DFT results

Within r2SCAN, a Zn atom (bonded to 4 O; 3.80 Å from the defect) at interstitial H (charge +1; as a hydroxyl; nearest metals Ga at 2.4 Å, In at 2.6 Å, In at 2.8 Å, Zn at 2.9 Å and Ga at 3.1 Å) in amorphous InGaZnO4 (cooled at 270 K/ps) (remark: not checked against measurements; a learned potential made the glass; without the cell's charged background, about 0.2 eV higher per unit of positive charge; with the core hole its sign may differ) is found to have a ΔEB(Zn 1s, initial state) with respect to the pristine-film Zn average of 0.21 eV and a defect-induced initial-state shift in the Zn 1s binding energy of the same atom of 0.23 eV.